DFT (PBEsol) run on BaGeO3 [Amm2] (remark: doubtful) finished: low-frequency dielectric constant = 14.6